Computed values

[r²SCAN+rVV10] monoclinic oxovanadium(V) phosphate (C2/m): heat of formation = -2.43 eV per atom [experiment: VO(PO4) (phase not stated): formation enthalpy -1658.5 kJ/mol, or -2.4556 eV/atom (298 K)]